a calculation of the electrons' pair interaction (RPA screening on LDA's bands, with Morel-Anderson retardation) predicts that the holmium magnesium germanide HoMgGe [P-62m] has a Coulomb repulsion μ* for phonons of 25 meV of 0.20.